First-principles data

| compound | case | functional | remark | ¹¹⁵In NMR quadrupolar coupling parameter C_Q [MHz] | EFG asymmetry parameter η |
|---|---|---|---|---|---|
| amorphous InGaZnO4 quenched at 3 K/ps | In atom (neighbours O at 2.13, 2.13, 2.22 and 2.28 Å; H at 1.77 Å; nearest metal Zn at 3.19 Å; 1.77 Å from the defect) at an O vacancy holding one H (charge -1; as H on metal; the missing O was bonded to 1 In, 1 Ga and 2 Zn; nearest metals Ga at 1.7 Å, Zn at 1.9 Å, In at 2.4 Å, Zn at 2.5 Å and Ga at 3.5 Å) | HSE06 on r2SCAN geometries | such values missed their lab check, which had only other elements; a learned potential made the glass; it may ionize in a larger cell; metals trap two of the electrons, and in HSE06 such forms are almost never as stable as charge +1 | 325 | 0.20 |